Computed values

Formula & Symmetry & Method & Remark & Formation energy [eV per atom] \\
\hline
N2 O1 Ru4 Sn1 & P$\bar{6}$m2, No. 187 & DFT (PBEsol) & - & 0.26 \\
Ag1 Ba2 Li1 P2 & P$\bar{6}$m2, No. 187 & DFT-LDA & - & -0.88 \\
As3 B2 In2 Sb1 & Cm, No. 8 & r2SCAN meta-GGA & - & 0.10 \\
Ga3 Hf1 Pt3 Zr2 & Amm2, No. 38 & PET-OMAD-S (machine-learned potential) & - & -1.00 \\
Ba2 O6 Ta1 Ti1 & P4/mmm, No. 123 & r2SCAN meta-GGA & - & -3.32 \\
Sn1 Te2 Ti6 & P$\bar{6}$2m, No. 189 & SCAN & - & -0.42 \\
Cd1 Mg2 Se2 Te2 Zn1 & Pmm2, No. 25 & DFT (PBEsol) & - & -0.73 \\
S2 Se2 Sn1 W1 & R3m, No. 160 & SCAN+rVV10 & - & -0.29 \\
TiTaMo2O6 & R3 & WC & doubtful: it includes the strain energy of another functional's geometry & -2.33 \\
As1 Ga2 In1 Sb2 & Cm, No. 8 & r2SCAN meta-GGA & - & -0.27 \\
Ba1 La1 Zn4 & P6/mmm, No. 191 & MACE-MPA-0 (machine-learned potential) & - & -0.31 \\
Mo2 Ta1 & P4/mmm, No. 123 & rMS-RPBEl & - & -0.16 \\
Mg4 N6 P1 Sb1 & Cm, No. 8 & optPBE-vdW & - & -0.77 \\
Ga1 Li1 Pt1 & P6$_3$/mmc, No. 194 & optB88-vdW & - & -0.72 \\
Ni1 Pt2 Ru5 & I4/mmm, No. 139 & r²SCAN+rVV10 & - & 0.13 \\
HfGaAl & Imma & optB86b-vdW & - & -0.43 \\